Pb2GdAl3O8 [Pn-3m] by r2SCAN meta-GGA -> μ0M 0.38 T
CdNdTl [P6₃/mmc, No. 194] by r2SCAN meta-GGA -> elastic stiffness C11 123 GPa, elastic stiffness C12 41.8 GPa, elastic stiffness C13 39.7 GPa, elastic stiffness C33 67.6 GPa, elastic stiffness C44 39.2 GPa
F₅Ni₃O [P2₁, No. 4] by r²SCAN+U -> ΘCW 110 K
SrMg2Cu4 [I4/mcm] by r2SCAN meta-GGA (remark: metallic, and in good metals electrons carry most of the heat) -> B/G 2.87, longitudinal sound velocity vL 3.96 km/s, transverse wave speed cT 1.93 km/s, mean sound velocity vm 2.17 km/s, Debye temperature (ΘD) 244 K, minimum lattice contribution to the thermal conductivity 0.62 W/(m·K)
C₃EuNa₃O₉ [Ama2, No. 40] by r2SCAN meta-GGA -> on-site magnetic moment m_Eu 6.05 μB
Cs₃Fe₂S₄ [Pnma, No. 62] by r²SCAN+rVV10 -> ⟨q_Bader⟩(Cs) 0.80 e, ⟨q_Bader⟩(Fe) 1.07 e, ⟨q_Bader⟩(S) -1.14 e
CrCm6Ge2S14 [P1] by r2SCAN meta-GGA -> net magnetic moment 0.00 μB per formula unit
FeHf₂Si₂ [C2/m, No. 12] by r2SCAN meta-GGA (remark: metallic, and in good metals electrons carry most of the heat) -> B/G 1.47, longitudinal sound velocity vL 5.43 km/s, transverse wave speed cT 3.24 km/s, mean sound velocity vm 3.59 km/s, Debye temperature (ΘD) 427 K, minimum lattice contribution to the thermal conductivity 1.1 W/(m·K)